DFT results

A (10-10)-oriented surface of In5AlN6 (space group P31m) (15.6 Å film) was studied in GGA-PBEsol, where its ionization energy equals 5.39 eV.
Within r2SCAN+D3(BJ), the (11-20) surface of rhombohedral Al4C3 (space group R-3m) (8.3 Å film) is found to have an ionization energy of 4.90 eV.
A (0001)-oriented surface of α-quartz GeO2 (space group P3221) (15.2 Å film) was studied in GGA-PBEsol, where its ionization energy equals 8.35 eV.
A film with its surfaces parallel to the (010) planes of YScInN3 (about 7 Å thick (on the ordered crystal's own axes), with Al for the outermost Y) was studied in SCAN, where its ionization energy equals 4.87 eV.